Simulation summary

PBE gives Ba-122 (BaFe2As2) (uniaxially strained by +2% along [110]) (remark: doubtful) a mean strain normal to the load axis of -0.600 %. r2SCAN predicts that YAl2Si2 in P-3m1 (-1.2% uniaxial strain along [1-100]) has a mean strain normal to the load axis of 0.331 %. r2SCAN gives tetragonal In2GaAlSb4 in P-4m2, No. 115 (uniaxially strained by +3% along [001]) a mean strain normal to the load axis of -0.951 %. PBE+D3(BJ) gives hexagonal MoSeTe in P-6m2, No. 187 (uniaxially strained by +0.75% along [1-100]) a mean strain normal to the load axis of -0.139 %. PBEsol predicts that TlGaPAs in P3m1 (+2% uniaxial strain along [0001]) has a mean strain normal to the load axis of -0.441 %. PBEsol gives rhombohedral ordered GaP0.8As0.2 in R3m, No. 160 (uniaxially strained by +1.6% along [1-100]) a mean strain normal to the load axis of -0.356 %. r2SCAN gives tetragonal Ca2Au2Pb in P4/mbm, No. 127 (uniaxially strained by +1% along [110]) a mean strain normal to the load axis of -0.330 %. PBEsol gives tetragonal ordered Ge0.5Si0.5O2 in I-4, No. 82 (uniaxially strained by -1% along [001]) a mean strain normal to the load axis of 0.413 %.